DFT results

r²SCAN+U gives orthorhombic CrVO₄ (Cmcm) a formation enthalpy of -2.4 eV per atom.